DFT results

4H-SiC crystal grown in hydrogen (10^−3 bar, 1300 °C, anion share 1) with Al incorporated at 10^17.7 cm⁻³ and then heat-treated at 1250 °C by r2SCAN (remark: hydrogen from H2 or its compound with the anion, whichever gives it the lower chemical potential) → log10 of the holes per cm³ 17.24, log10 of the solubility per cm³ 19.57, supersaturation -1.11 eV